First-principles data

* wurtzite ZnO [P63mc], K on Zn's site, charge 0, spin 1/2, about Cs symmetry, nucleus: Zn with 4 O at 1.94 to 2.07 Å, 2.07 Å from the atom with the most spin: PBEsol on HSE06 geometries (remark: another electronic state than HSE06's; the isotropic part lacks core polarization) isotropic ⁶⁷Zn hyperfine coupling a -8.10 MHz, axial ⁶⁷Zn hyperfine coupling b (A∥ = a + 2b) 1.90 MHz